Computed values

When monoclinic HfO2 (P2_1/c, monoclinic) is calculated with MACE-MPA-0 (machine-learned potential), the energy per atom referenced to the Pca21 structure is -24.62 meV per atom.